Computed values

Formula	Symmetry	Case	Method	Remark	Result
Sc2Ga4O9	P6_3/mcm, hexagonal	(11-20)-oriented surface	r2SCAN meta-GGA	-	E_surf 1.30 J m-2
FeV3N4	Cm, monoclinic	neutral nitrogen monovacancy, under nitrogen-rich conditions	r2SCAN meta-GGA	-	E_f 1.48 eV
K2TaNbO6	P4mm	(001) surface	r2SCAN meta-GGA	may be polar	E_surf 0.87 J m-2
Ni2Ga2Ge	P-3m1, trigonal	(01-11)-oriented surface	RPBE	on (01−11), C next to Ni, H to Ga and Ni	DFT-RPBE energy of side-by-side CH4 dissociation products 1.63 eV